Task: estimate the r²SCAN result for 4H-carborundum (remark: doubtful: it includes the strain energy of another functional's geometry).
Answer: ΔE relative to R3m 0.14 meV per atom